hexagonal Bi2 Hf3 V1 Zr3 [P$\bar{6}$2m, no. 189] was studied in LDA, where its near-Fermi-level density of states (DOS, window half-width ≈ 0.2 eV) equals 0.851 states/eV per atom.
tetragonal Au1 In5 La1 [P4/mmm, no. 123] was studied in HSE06, where its near-Fermi-level density of states (DOS, window half-width ≈ 0.2 eV) equals 0.323 states/eV per atom, its Voigt–Reuss–Hill shear modulus equals 25.90 GPa, its Hill-averaged Young's modulus equals 67.85 GPa, its single-crystal elastic constant C11 equals 104.9 GPa, its single-crystal elastic constant C12 equals 27.57 GPa and its single-crystal elastic constant C13 equals 40.81 GPa.
orthorhombic Bi1 La2 Sb1 Y1 [Pmc2$_1$, no. 26] was studied in r²SCAN, where its near-Fermi-level density of states (DOS, window half-width ≈ 0.2 eV) equals 1.007 states/eV per atom.
Within HSE06, monoclinic Au4 Hf2 Pd3 [C2/m, no. 12] (uniaxial strain ε = +0.8% along [010]) is found to have a near-Fermi-level density of states (DOS, window half-width ≈ 0.2 eV) of 0.245 states/eV per atom, a strain energy per atom of 0.416 meV atom⁻¹ and a uniaxial tensile stress (negative in compression) of 0.827 GPa.
Within PBEsol, trigonal ordered Cs$_{1.5}$Rb$_{1.5}$Bi [P3m1, no. 156] (biaxially strained by +0.8% in the (0001) plane) is found to have a near-Fermi-level density of states (DOS, window half-width ≈ 0.2 eV) of 0.618 states/eV per atom, a strain energy per atom of 0.444 meV atom⁻¹ and a ⟨σ$_∥$⟩ (tension positive) of 0.182 GPa.
cubic Al1 Co1 Hg1 Rh1 [F$\bar{4}$3m, no. 216] (fixed RhCoZnAl cell) was studied in r²SCAN, where its near-Fermi-level density of states (DOS, window half-width ≈ 0.2 eV) equals 0.403 states/eV per atom, its Fermi-surface average of v$_F$ equals 5.367 10⁵ m/s, its spin polarisation in the vicinity of the Fermi level equals -40.58 %, its Voigt–Reuss–Hill shear modulus equals 72.11 GPa, its Hill-averaged Young's modulus equals 201.9 GPa and its single-crystal elastic constant C11 equals 385.4 GPa.
V2Pt3 [Immm] (at 6 GPa) was studied in PBEsol, where its near-Fermi-level density of states (DOS, window half-width ≈ 0.2 eV) equals 0.794 states/eV per atom.
Within r²SCAN, tetragonal Cu1 Pd2 Sn1 [P4/mmm, no. 123] (fixed Pd$_2$AgSn cell) is found to have a near-Fermi-level density of states (DOS, window half-width ≈ 0.2 eV) of 0.594 states/eV per atom.
Within mTASK, Cd3SnZnSe5 [R3m] is found to have a near-Fermi-level density of states (DOS, window half-width ≈ 0.2 eV) of 0.099 states/eV per atom.
Within rev-vdW-DF2, MnP2Se2 [P-3m1] is found to have a near-Fermi-level density of states (DOS, window half-width ≈ 0.2 eV) of 0.593 states/eV per atom, a maximum site-projected spin moment of 2.152 μB, a MAE per atom (> 0 for easy axis) of -0.098 meV atom⁻¹, a MAE per unit volume (positive for easy-axis anisotropy) of -0.801 MJ/m³ and an orbital magnetic moment μ$_L$ of the most magnetic species of 0.020 μB.
Within BEEF-vdW, rhombohedral Ag2 Au1 Pt1 [R$\bar{3}$m, no. 166] (uniaxial strain ε = +1.2% along [0001]) is found to have a near-Fermi-level density of states (DOS, window half-width ≈ 0.2 eV) of 0.346 states/eV per atom and a Fermi-surface average of v$_F$ of 9.606 10⁵ m/s.
orthorhombic Ag1 Au1 Y4 Zn2 [Pmm2, no. 25] was studied in r²SCAN, where its near-Fermi-level density of states (DOS, window half-width ≈ 0.2 eV) equals 0.632 states/eV per atom.
Within r²SCAN, hexagonal Ag2 Al1 Ca1 [P6$_3$/mmc, no. 194] is found to have a near-Fermi-level density of states (DOS, window half-width ≈ 0.2 eV) of 0.371 states/eV per atom.
Within MS1, trigonal As2 Sc3 Se1 [P$\bar{3}$m1, no. 164] (fixed Sc$_3$As$_2$S cell) is found to have a near-Fermi-level density of states (DOS, window half-width ≈ 0.2 eV) of 0.259 states/eV per atom.
Within r2SCAN+SOC, orthorhombic Nd1 Te3 [Cmcm, no. 63] is found to have a near-Fermi-level density of states (DOS, window half-width ≈ 0.2 eV) of 0.312 states/eV per atom, a maximum site-projected spin moment of 2.741 μB and a maximum absolute site-resolved orbital moment m$_{orb}$ of 0.579 μB.
Within rVV10, monoclinic Ir1 S4 Sn1 [P2/m, no. 10] is found to have a near-Fermi-level density of states (DOS, window half-width ≈ 0.2 eV) of 0.505 states/eV per atom.
Within PBEsol, cubic B6 Y1 [Pm$\bar{3}$m, no. 221] (biaxially strained by +2% in the (110) plane) is found to have a near-Fermi-level density of states (DOS, window half-width ≈ 0.2 eV) of 0.124 states/eV per atom, a strain energy per atom of 7.019 meV atom⁻¹ and a ⟨σ$_∥$⟩ (tension positive) of 5.773 GPa.
Within LDA, hexagonal Bi2 Mn6 P1 [P$\bar{6}$2m, no. 189] is found to have a near-Fermi-level density of states (DOS, window half-width ≈ 0.2 eV) of 1.133 states/eV per atom, a spin polarisation in the vicinity of the Fermi level of -43.68 % and a maximum site-projected spin moment of 3.209 μB.
Within rev-vdW-DF2, Hf2NbTe6 [C2/m] is found to have a near-Fermi-level density of states (DOS, window half-width ≈ 0.2 eV) of 0.514 states/eV per atom.
Within PBEsol, Sc2Rh4Zn2B [I4/mmm] is found to have a near-Fermi-level density of states (DOS, window half-width ≈ 0.2 eV) of 0.421 states/eV per atom.
Within PBEsol, monoclinic Al5 Ni3 Pt2 [P2/m, no. 10] (uniaxial strain ε = +2.4% along [001]) is found to have a near-Fermi-level density of states (DOS, window half-width ≈ 0.2 eV) of 0.360 states/eV per atom, a strain energy per atom of 2.503 meV atom⁻¹ and a uniaxial tensile stress (negative in compression) of 2.245 GPa.
EuRh2 [Fd-3m] (-1.2% biaxial strain in the (001) plane) was studied in PBEsol+SOC, where its near-Fermi-level density of states (DOS, window half-width ≈ 0.2 eV) equals 2.427 states/eV per atom, its maximum site-projected spin moment equals 6.360 μB and its maximum absolute site-resolved orbital moment m$_{orb}$ equals 0.642 μB.
Within vdW-DF-cx, rhombohedral Mo1 N2 Sc1 [R$\bar{3}$m, no. 166] is found to have a near-Fermi-level density of states (DOS, window half-width ≈ 0.2 eV) of 0.368 states/eV per atom and a Fermi-surface average of v$_F$ of 5.223 10⁵ m/s.
Within r²SCAN, orthorhombic Ge1 Pb5 Sn2 [Amm2, no. 38] is found to have a near-Fermi-level density of states (DOS, window half-width ≈ 0.2 eV) of 0.187 states/eV per atom.
monoclinic C3 Nb4 Ta1 V1 [Cm, no. 8] was studied in mBEEF, where its near-Fermi-level density of states (DOS, window half-width ≈ 0.2 eV) equals 0.380 states/eV per atom.
tetragonal Al6 Cu1 Pt1 [P4/mmm, no. 123] (pressurized to 12 GPa) was studied in PBEsol, where its near-Fermi-level density of states (DOS, window half-width ≈ 0.2 eV) equals 0.345 states/eV per atom.
ZrMoGe4 [F222] (on the lattice of TiMoGe4) was studied in r²SCAN, where its near-Fermi-level density of states (DOS, window half-width ≈ 0.2 eV) equals 0.326 states/eV per atom.
trigonal Ag2 F6 Tc1 [P$\bar{3}$m1, no. 164] was studied in r²SCAN (remark: doubtful: the average over energy may be far from the value at the Fermi level itself, and can even change the other way), where its near-Fermi-level density of states (DOS, window half-width ≈ 0.2 eV) equals 1.645 states/eV per atom.
orthorhombic Bi1 In3 Ni2 [Fmm2, no. 42] was studied in WC, where its near-Fermi-level density of states (DOS, window half-width ≈ 0.2 eV) equals 0.493 states/eV per atom.
tetragonal Ir2 Mg1 Ta1 [P4/mmm, no. 123] was studied in r²SCAN, where its near-Fermi-level density of states (DOS, window half-width ≈ 0.2 eV) equals 0.599 states/eV per atom and its Fermi-surface average of v$_F$ equals 4.682 10⁵ m/s.
tetragonal Al1 Mg2 O4 [I4/mmm, no. 139] was studied in r²SCAN, where its near-Fermi-level density of states (DOS, window half-width ≈ 0.2 eV) equals 0.555 states/eV per atom.
rhombohedral B2 O6 Sr1 Tl1 [R$\bar{3}$, no. 148] was studied in PBEsol+D3(BJ), where its near-Fermi-level density of states (DOS, window half-width ≈ 0.2 eV) equals 0.483 states/eV per atom.